{"formula": "monoclinic NiSi2P3", "sg": "Cm", "case": "ordered, space group Cm", "xc": "MACE-MPA-0 (machine-learned potential)", "polycrystalline transverse sound velocity [km s⁻¹]": 3.180, "elastic-constant Debye temperature TD [K]": 411.8}
{"formula": "orthorhombic MgHg2Zn2Te5", "sg": "C222", "xc": "PET-OMat-S (machine-learned potential)", "polycrystalline transverse sound velocity [km s⁻¹]": 1.651, "elastic-constant Debye temperature TD [K]": 170.7}
{"formula": "CaK2I4", "sg": "C2/m", "case": "on the lattice of CaTl2I4", "xc": "r2SCAN meta-GGA", "polycrystalline transverse sound velocity [km s⁻¹]": 1.446, "elastic-constant Debye temperature TD [K]": 137.1}
{"formula": "tetragonal Ag2AlGaSe4", "sg": "I-4", "xc": "DFT (PBEsol)", "polycrystalline transverse sound velocity [km s⁻¹]": 1.849, "elastic-constant Debye temperature TD [K]": 214.4}
{"formula": "FeIr2Al4", "sg": "P4/mmm", "xc": "MACE-MPA-0 (machine-learned potential)", "polycrystalline transverse sound velocity [km s⁻¹]": 3.315, "elastic-constant Debye temperature TD [K]": 451.1}
{"formula": "monoclinic SrCuMnGe2", "sg": "C2", "xc": "PET-OMat-S (machine-learned potential)", "remark": "not the ground state", "polycrystalline transverse sound velocity [km s⁻¹]": 2.489, "elastic-constant Debye temperature TD [K]": 305.7}
{"formula": "tetragonal Y2Fe2O5", "sg": "P4_2/m", "xc": "DFT (PBEsol)", "polycrystalline transverse sound velocity [km s⁻¹]": 3.369, "elastic-constant Debye temperature TD [K]": 500.5}
{"formula": "monoclinic Mo2As2P", "sg": "Cm", "xc": "MACE-MPA-0 (machine-learned potential)", "polycrystalline transverse sound velocity [km s⁻¹]": 2.845, "elastic-constant Debye temperature TD [K]": 371.5}
{"formula": "orthorhombic LuZrSi2", "sg": "Amm2", "xc": "DFT (PBEsol)", "polycrystalline transverse sound velocity [km s⁻¹]": 3.339, "elastic-constant Debye temperature TD [K]": 418.9}
{"formula": "cubic TiS2", "sg": "Pa-3", "experimental value": "TiS2 (P-3m1): Debye temperature = 234 K (calorimetric, from T^3 term below 7 K, low-temperature heat capacity)", "xc": "GFN1-xTB (tight binding)", "polycrystalline transverse sound velocity [km s⁻¹]": 4.100, "elastic-constant Debye temperature TD [K]": 530.8}
{"formula": "monoclinic MgCu2SiS2Se2", "sg": "C2", "xc": "r2SCAN meta-GGA", "polycrystalline transverse sound velocity [km s⁻¹]": 2.660, "elastic-constant Debye temperature TD [K]": 326.1}
{"formula": "tetragonal TiTaNiAl5", "sg": "P4/mmm", "xc": "r2SCAN meta-GGA", "polycrystalline transverse sound velocity [km s⁻¹]": 3.801, "elastic-constant Debye temperature TD [K]": 507.6}
{"formula": "HfSnPt2S8", "sg": "C2/c", "xc": "PET-OMAD-S+D3(BJ) (machine-learned potential)", "polycrystalline transverse sound velocity [km s⁻¹]": 2.068, "elastic-constant Debye temperature TD [K]": 253.6}
{"formula": "orthorhombic Ta3Ag", "sg": "Cmmm", "case": "at 8 gigapascals", "xc": "r2SCAN meta-GGA", "polycrystalline transverse sound velocity [km s⁻¹]": 2.044, "elastic-constant Debye temperature TD [K]": 266.2}
{"formula": "rhombohedral SrGeF", "sg": "R-3m", "xc": "DFT (PBEsol)", "polycrystalline transverse sound velocity [km s⁻¹]": 2.739, "elastic-constant Debye temperature TD [K]": 330.6}
{"formula": "Pt4Co4Ga", "sg": "I4/mmm", "xc": "r2SCAN meta-GGA", "polycrystalline transverse sound velocity [km s⁻¹]": 2.261, "elastic-constant Debye temperature TD [K]": 318.3}
{"formula": "orthorhombic BeCu2SiS4", "sg": "Ama2", "xc": "PET-OMAD-S (machine-learned potential)", "polycrystalline transverse sound velocity [km s⁻¹]": 3.291, "elastic-constant Debye temperature TD [K]": 431.9}
{"formula": "orthorhombic Ba3CaTe2Se2", "sg": "Imm2", "xc": "PET-MAD-S 1.6 (machine-learned potential)", "polycrystalline transverse sound velocity [km s⁻¹]": 2.141, "elastic-constant Debye temperature TD [K]": 211.9}
{"formula": "MgIrAgIn", "sg": "P-42m", "xc": "MACE-MPA-0 (machine-learned potential)", "polycrystalline transverse sound velocity [km s⁻¹]": 1.677, "elastic-constant Debye temperature TD [K]": 217.3}
{"formula": "BiSF", "sg": "P63mc", "xc": "r²SCAN+D3(BJ)", "polycrystalline transverse sound velocity [km s⁻¹]": 1.662, "elastic-constant Debye temperature TD [K]": 200.8}
{"formula": "tetragonal SrMnZnAs", "sg": "P4/nmm", "xc": "DFT (PBEsol)", "polycrystalline transverse sound velocity [km s⁻¹]": 1.878, "elastic-constant Debye temperature TD [K]": 228.7}
{"formula": "orthorhombic BaGa2Se2Te2", "sg": "Cccm", "xc": "HSE06 hybrid DFT", "polycrystalline transverse sound velocity [km s⁻¹]": 1.697, "elastic-constant Debye temperature TD [K]": 175.0}
{"formula": "rhombohedral SrCrF6", "sg": "R-3m", "xc": "DFT (PBEsol)", "polycrystalline transverse sound velocity [km s⁻¹]": 2.198, "elastic-constant Debye temperature TD [K]": 318.1}
{"formula": "rhombohedral CrRuCo4Al2", "sg": "R-3m", "xc": "DFT (PBEsol)", "polycrystalline transverse sound velocity [km s⁻¹]": 3.407, "elastic-constant Debye temperature TD [K]": 500.6}